According to PET-OMat-S (machine-learned potential), a two-dimensional (2D) nanosheet of Mo₃Te₂Se₄ has a formation energy per atom of -0.55 eV per atom.

At the MACE-MPA-0 (machine-learned potential) level, TaNbCN in P3m1 shows a formation energy per atom of -0.63 eV per atom.

At the DFT (PBEsol) level, PbRuO₃ in I4/mcm shows a formation energy per atom of -1.01 eV per atom.

According to PET-OMat-S (machine-learned potential), KBiPb in Imma has a formation energy per atom of -0.26 eV per atom.

According to PET-OMat-S (machine-learned potential), chalcopyrite CdSnP2 in I-42d has a formation energy per atom of -0.11 eV per atom. Experimentally, it has a formation enthalpy of -89.8 kJ/mol.

According to MACE-MPA-0+D3(BJ) (machine-learned potential), MnReS₄ in P1̄ has a formation energy per atom of -0.62 eV per atom.

According to DFT (PBEsol), Cs2AgBiBr6 in Fm-3m has a formation energy per atom of -1.26 eV per atom.

According to vdW-DF-cx, Ni₂B in I4/mcm (remark: doubtful: it includes the strain energy of another functional's geometry) has a formation energy per atom of -0.33 eV per atom. Experimentally, it has a formation enthalpy of -63.8 kJ/mol (tetragonal, 298 K).

According to PET-OMat-S (machine-learned potential), MgCd₅Te₅Se in Cm has a formation energy per atom of -0.56 eV per atom.

At the DFT (PBEsol) level, Y₂Sc₃InN₆ in Cm shows a formation energy per atom of -1.60 eV per atom.

According to DFT (PBEsol), hexagonal ScMnO₃ has a formation energy per atom of -2.69 eV per atom.

According to MACE-MPA-0+D3(BJ) (machine-learned potential), MgPbO2 in P4mm has a formation energy per atom of -1.81 eV per atom.

According to MACE-MPA-0+D3(BJ) (machine-learned potential), Na₂TaNbO₆ in R3 has a formation energy per atom of -2.74 eV per atom.

At the r2SCAN meta-GGA level, RbWN₂F in P4/mmm shows a formation energy per atom of -0.89 eV per atom.

At the DFT (PBEsol) level, TaSb₃O₈F₄ in Fmmm shows a formation energy per atom of -1.77 eV per atom.

According to r2SCAN meta-GGA, Sn3WO8 in Immm has a formation energy per atom of -1.84 eV per atom.